First-principles data

compound & symmetry & functional & remark & result \\
\hline
AuAg$_{7}$InSb & Pm & MACE-MPA-0 (machine-learned potential) & - & E$_{f}$ 0.02 eV/atom \\
ilmenite-type MgGeO3 & R-3 & PBE & - & CBM effective mass 0.35 m₀ \\
HfCl3 & P-31m & rev-vdW-DF2 & - & density of states at the Fermi energy 0.740 states/eV per atom \\
Cd$_{2}$HfGeO$_{6}$ & R3 & PET-MAD-S 1.6 (machine-learned potential) & without LO-TO splitting & highest phonon wavenumber at q = 0 (without LO–TO splitting) 679 cm^-1 \\